DFT results

Within harmonic transition-state theory on rev-vdW-DF2, the reaction Ir(C2H4)2(Cp)* → Ir(C2H4)2* + (Cp)* on Ir(111) precovered with 5.0 O per nm² (periodic surface cell of 1.61 square nanometres) (remark: this method missed its lab check on clean surfaces' barriers; the saddle is mainly another motion than the bond's breaking; may be too fast, as any rise to the separated fragments isn't counted) is found to have a log10 of the forward rate constant in s⁻¹ (200 °C) of 1.5, a log10 of the forward rate constant in s⁻¹ (300 °C) of 3.3 and a log10 of the forward rate constant in s⁻¹ (400 °C) of 4.5.

the reaction Rh(acac)(cod)* + O* → Rh(cod)* + CH3C(O)2CHC(CH3)O* on Rh(100) (acac: acetylacetonate, cod: 1,5-cyclooctadiene) was studied in harmonic transition-state theory on optB88-vdW//rev-vdW-DF2 (remark: the same calculation in rev-vdW-DF2 missed its lab check on barriers; only an estimate, as no saddle converged), where its log10 of the forward rate constant in s⁻¹ (200 °C, per site at unit coverages) equals 4.8, its log10 of the forward rate constant in s⁻¹ (300 °C, per site at unit coverages) equals 6.1, its log10 of the forward rate constant in s⁻¹ (400 °C, per site at unit coverages) equals 7.0 and its log10 of the backward rate constant in s⁻¹ (300 °C, per site at unit coverages) equals 8.8.